{"formula": "alpha-cristobalite SiO2 (101) surface carrying 4.9 × 10¹⁴ single silanols/cm²", "case": "band of the rock of CH3 bonded to Si (mixed with the antisymmetric Si-C stretch of CH3 bonded to Si; the 2nd highest in wavenumber of 3 such; 2 modes per cell) at the reacting site after the step Hf-O-H* + SiMe3(NMe2) → Hf-O-SiMe3* + HNMe2 (earlier: HfCl4 binds at O-H and loses Cl as HCl, then H2O replaces the grafted group's Cl with OH, releasing HCl (three times)), 1.6 nm² per periodic cell", "xc": "PBEsol", "remark": "not checked against measurements; another conformer than in r2SCAN+rVV10; a dipole slope is far from the other methods'; the product may have lower forms", "IR intensity per cell with the field normal to the surface [km/mol]": 18}
{"formula": "gaseous InMe3(PMe3)", "case": "name: trimethyl(trimethylphosphine)indium", "xc": "G0W0@ωB97X-D3(BJ)//ωB97X-D3(BJ)", "remark": "not checked against measurements", "E_B of occupied level 8 (numbered from the HOMO, degenerate levels grouped) [eV]": 15.6, "E_B of occupied level 9 (numbered from the HOMO, degenerate levels grouped) [eV]": 15.9, "E_B of occupied level 10 (numbered from the HOMO, degenerate levels grouped) [eV]": 18.4, "E_B of occupied level 11 (numbered from the HOMO, degenerate levels grouped) [eV]": 20.5, "E_B of occupied level 12 (numbered from the HOMO, degenerate levels grouped) [eV]": 20.9, "E_B of occupied level 13 (numbered from the HOMO, degenerate levels grouped) [eV]": 22.3}
{"formula": "thermal-mode ALD W on W(110) (precursor: W(C6H6)2, co-reactant: NH3)", "case": "doses: 10 Pa for 2 s then 100 Pa for 10 s, with 5 s purges", "xc": "a mean-field microkinetic model on r²SCAN+rVV10//rev-vdW-DF2 (worse than guessing on published processes)", "remark": "this model missed its lab check; the model has no sink for the precursor's carbon, so any that stays limits growth; saturation is unsure, as dense layers rebuild the surface; no growth of W, with solid WC favoured; that may be false, as this functional puts deposition too far uphill; the lack of growth may be false, as a ligand can't leave in the model", "net W GPC at 100 °C [atoms/nm²]": 0.00}
{"formula": "regular arsenic-arsenic bond near the interface of Al2O3 with the arsenic-terminated (001) face of In0.5Ga0.5As", "case": "1.2 Å into the In0.5Ga0.5As from interface 1, the upper As-terminated (001) face of In0.5Ga0.5As against Al2O3, total charge 0, reaction: among the atoms of As-As + NH3, a step that breaks As-Al, O-Al and N-H and forms As-H", "xc": "r²SCAN + harmonic transition-state theory", "remark": "one path at one site in one model; a more direct path may be much lower; the reactants have a lower arrangement; only H's modes are counted; no tunnelling; not checked against measurements", "ratio of forward rate constants for H and D, k_f(H)/k_f(D), at 125 °C": 5.9, "ratio of forward rate constants for H and D, k_f(H)/k_f(D), at 400 °C": 2.9}
{"formula": "bare bixbyite Sc2O3(111) surface", "case": "reaction Sc* + CH3OH(g) → Sc(OCH3)* + H* (on O) at a top Sc atom (originally bonded to 5 O), 1.67 nm² slab cell", "xc": "r²SCAN+rVV10", "remark": "not checked against measurements", "reaction energy for uptake of the ligand [eV]": -1.93}
{"formula": "Cu_Ga with added H near the a-SiO2/a-InGaZnO4 interface", "case": "2.8 Å into the a-InGaZnO4 from interface 1", "xc": "HSE06", "remark": "one site in one model; this method missed its lab check", "isotropic 63Cu hyperfine parameter at the most spin-polarized atom in charge state 0 [MHz]": -14.8}
{"formula": "rutile SnO2", "case": "In-In pair (In(Sn)–In(Sn)), charge -1, spin 1/2, about Cs symmetry, nucleus: Sn with 6 O at 2.03 to 2.09 Å, 3.71 Å from the atom with the most spin", "xc": "DD-PBE0 on HSE06 geometries", "atomic spin population (Voronoi partitioning) [electrons]": 0.000}
{"formula": "P substituting for Si at the coincidence interface of tetragonal MoSi2(110) with two sheets of graphene", "case": "one solute atom per 0.71 nm², matched at 4:13 surface cells, rotated by 13.9°, graphene strained by 2.1% and 1.8%", "xc": "r²SCAN+rVV10", "remark": "not checked against measurements; an idealized interface, with no sites tried inside the graphene", "E_seg at the most stable segregation site, relative to a substitutional site in bulk MoSi2 (negative if bound) [eV]": -0.37}
{"formula": "a-In2O3", "case": "O atom (bonded to 4 In; 2.70 Å from the defect) at interstitial H (charge +1; as a hydroxyl; nearest metals In at 2.6 Å, In at 2.6 Å, In at 2.6 Å, In at 2.7 Å and In at 2.8 Å)", "xc": "HSE06 on r²SCAN geometries", "remark": "such values missed their lab check; a learned potential made the glass", "oxygen-17 quadrupolar coupling C_Q [MHz]": -3.80}
{"formula": "SiH3Cl(ads) → SiH3(ads) + Cl(ads) on Si-terminated NiSi2(111), CO-precovered at 7.8 nm⁻²", "case": "slab cell with a surface area of 1.15 nm²", "xc": "optB88-vdW//rev-vdW-DF2", "remark": "the same calculation in rev-vdW-DF2 missed its lab check on clean surfaces' barriers; the layer has a lower arrangement that the search missed; the surface itself rearranges; counts from the reactant's rearranged layer; the top may be too high, as its layer is in a higher form than the reactant's; the layer is metastable", "saddle-point energy with respect to the gaseous reactant [eV]": 0.80}
{"formula": "bare bixbyite Y2O3(111) surface", "case": "reaction YCl3(NH3)2* + 3 H* (on O) → Y vacancy holding 3 H + YCl3(NH3)2(g) at a top Y atom (originally bonded to 5 O), 1.94 nm² slab cell", "xc": "HSE06-D3(BJ)//r²SCAN+rVV10", "remark": "not checked against measurements; a state may be metastable", "etch product desorption energy [eV]": 5.91}
{"formula": "CH3CH2I(ads) on PhEt/Mo(110) (PhEt coverage 1.7 nm⁻²)", "case": "1.75 nm² cell, PhEt: ethylbenzene", "xc": "RPBE//rev-vdW-DF2", "remark": "the same calculation in rev-vdW-DF2 missed its lab check on clean surfaces; the search may have missed a lower arrangement of the layer; the clean surface's cell may differ in width", "coverage-induced change in adsorption energy from the clean surface (positive if weaker) [eV]": 0.32}
{"formula": "WO3 (amorphous)", "case": "one Ar atom", "xc": "transition-state theory on PBE0-D3(BJ) on r²SCAN+rVV10 geometries", "remark": "not checked against measurements; a learned potential made the glass; its cells are open ones, with large voids; uncertain by an order of magnitude or more; a real film may be far more permeable; in some cells one of the path's saddles is unconfirmed, so the barrier may be too low, or a lower path may be missing, or the top is approximate, as no saddle converged", "log10 permeability in mol/(m s Pa) at 200 °C (dilute-gas limit, median of 3 cells)": -12.5, "log10 permeability in mol/(m s Pa) at 400 °C (dilute-gas limit, median of 3 cells)": -12.7}
{"formula": "amorphous Ga2O3", "case": "one Ne atom, at one cell's bottleneck, in a ring of 4 Ga and 4 O atoms, centred 2.03 Å from the nearest atom of the undisturbed glass, closest contact Ne to O 2.20 Å", "xc": "transition-state theory on r²SCAN+rVV10", "remark": "not checked against measurements; a learned potential made the glass; uncertain by an order of magnitude or more; a real film may be far more permeable", "decimal logarithm of the permeability P (mol m⁻¹ s⁻¹ Pa⁻¹) of that simulation cell in the dilute-gas limit at 25 °C": -51.9, "decimal logarithm of the permeability P (mol m⁻¹ s⁻¹ Pa⁻¹) of that simulation cell in the dilute-gas limit at 200 °C": -38.0, "decimal logarithm of the permeability P (mol m⁻¹ s⁻¹ Pa⁻¹) of that simulation cell in the dilute-gas limit at 400 °C": -30.9}
{"formula": "cleavage of the Si–C bond in Si(OSiH3)2(OH)-CH3, a molecular model of low-k organosilicate glass, by the NH2O⁻ ion in water", "case": "extra explicit H2O: 3, etchant: 1 M, path: second alternative to the lowest found, mechanism: associative", "xc": "PBE0-D3(BJ)/SMD//B3LYP-D4", "remark": "this method missed its lab check", "Δ‡G at 25 °C (greatest increase from the reactants or any preceding local minimum) [kJ mol⁻¹]": 152.1}
{"formula": "Si0.5Ge0.5(100)(2×1) with one F per dimer atom", "case": "etch step (*Ge)GeF3 + *Ge-F → *Ge + *Ge + GeF4(g) (GeF4 leaving, with a neighbour's F; once the site has reacted with 2 F2), 1.22 nm² slab cell", "xc": "HSE06-D3(BJ)//r²SCAN+rVV10", "remark": "r2SCAN+rVV10 missed its lab check on desorption; one random arrangement of the alloy", "net reaction energy after product desorption [eV]": 1.48, "desorption energy (E_des) of the gas-phase product [eV]": 0.45}
{"formula": "H2O2 on Rh(111) with 3.0 preadsorbed PF3 per nm²", "case": "slab cell with a surface area of 1.01 nm²", "xc": "rev-vdW-DF2", "closest O(ads)–Rh(surf) contact [Å]": 2.21, "longest O–H bond in the adsorbed species [Å]": 1.00, "length of the O–O bond in the adsorbed state [Å]": 1.49}
{"formula": "clean (10-10) surface of AlN", "case": "C atom (in C2H6N; bonded to 3 H and N; C-N 1.45 Å) of reacted ZrCp(NMe2)3 (split into C9H17N2Zr (on Al and N) and C2H6N (on Al)), θ = 0.59 nm⁻²", "xc": "r²SCAN ΔSCF on r²SCAN+rVV10 geometries", "remark": "not checked against measurements; other products may be lower", "C 1s BE shift vs. C bonded to 3 H and N in ZrCp(NMe2)3(g) [eV]": -0.83, "initial-state part of the C 1s shift (relative to C bonded to 3 H and N in gaseous ZrCp(NMe2)3) [eV]": 0.17, "final-state contribution to the C 1s core-level binding-energy shift relative to C bonded to 3 H and N in gas-phase ZrCp(NMe2)3 [eV]": -1.00}
{"formula": "O vacancy capturing one H in amorphous In-Y-O (In:Y = 5:1)", "case": "Fermi level at the conduction-band minimum, relative to ½O2 and ½H2", "xc": "DD-PBE0", "remark": "a learned potential made the glass; not checked against measurements; some of its traps are shallow in r2SCAN, and may ionise in a larger cell", "SD of E_form over sites (charge state -1) [eV]": 0.37}
{"formula": "RhAl", "sg": "Pm-3m", "case": "Ni migration by the vacancy mechanism, on Rh's site, paired with a vacancy of Rh", "xc": "RPBE on r²SCAN geometries", "remark": "not checked against measurements", "impurity–vacancy binding energy (positive if attractive) [eV]": 0.11}
{"formula": "the reaction CH3OH* → CH3* + OH* on Ru(0001) precovered with 1.3 (Cp) per nm²", "case": "1.59 nm² cell", "xc": "harmonic transition-state theory on r²SCAN+rVV10//rev-vdW-DF2", "remark": "the same calculation in rev-vdW-DF2 missed its lab check on clean surfaces' barriers; a structure isn't fully relaxed; a lower path, on which other bonds change too, may exist", "log10 k_fwd (s⁻¹) at 200 °C": 0.5, "log10 k_fwd (s⁻¹) at 300 °C": 3.0, "log10 k_fwd (s⁻¹) at 400 °C": 4.7, "300 °C reverse rate constant per site at unit coverages, log10(k/s⁻¹)": -7.3, "log10 of the reactive sticking coefficient at 300 °C, neglecting site blocking by the layer": -6.3}
{"formula": "amorphous In-Ga-Zn oxide (In:Ga:Zn = 10:1:1)", "case": "O atom (bonded to 3 In at 2.04 to 2.11 Å), defect-free, quenched sample 5", "xc": "LAK on r²SCAN geometries", "remark": "such values missed their lab check; a learned potential made the glass", "oxygen-17 quadrupolar coupling C_Q [MHz]": -3.41}
{"formula": "hydroxylated α-Al2O3(0001), with 15.3 bridging OH per nm², then modified (OH replaced by Cl: 0.7 per nm²)", "case": "recoil ejection of Cl from the surface, outward normal impulse on an outermost chlorine atom bound to 1 surface aluminum atom, 1.37 nm² simulation cell at 0 K", "xc": "r²SCAN molecular dynamics", "remark": "not checked against measurements", "estimated kinetic energy remaining in the outward motion of Cl once free of the surface, given a recoil of 6.708 eV [eV]": 0.46, "estimated kinetic energy remaining in the outward motion of Cl once free of the surface, given a recoil of 7.72 eV [eV]": 1.48}
{"formula": "W/o-ZrO2/W stack in short circuit ((001)-oriented Pca2_1 film, (110)-oriented metal)", "case": "8 cation planes thick, bcc W strained to fit the film, abrupt single-domain model, polarization counted from cubic fluorite, with 1/2 O added and 1/2 H added for each outermost cation at its top interface, polarized toward the top interface, at the interface that the polarization points toward", "xc": "r²SCAN+rVV10", "remark": "not checked against measurements", "height of the first electrode layer above the film's outermost cations [Å]": 2.76, "corrugation of the electrode plane nearest the film [Å]": 0.38, "area-normalized Bader charge of the adjacent half-electrode [e/nm²]": 5.06, "mean Bader charge on the outermost hydrogen atoms of the film [e]": -0.48, "mean Bader charge on the outermost oxygen atoms of the film [e]": -1.26, "largest outward offset of the film's H from its terminal cation layer [Å]": 1.33}